DFT results

Task: estimate the r²SCAN result for Tl<sub>3</sub>Cd<sub>2</sub>SnF<sub>9</sub> (P-3m1, #164).
Answer: E<sub>form</sub> -2.19 eV/atom

Q: What does r²SCAN give for YAgF<sub>4</sub> (Pnma, #62)?
A: The E<sub>form</sub> is -3.39 eV/atom.

Task: estimate the r²SCAN result for Co<sub>4</sub>Ni<sub>15</sub>Cu (P4/mmm, #123).
Answer: E<sub>form</sub> 0.02 eV/atom

Task: estimate the r²SCAN result for CeNpPSe (R3m).
Answer: E<sub>form</sub> -1.84 eV/atom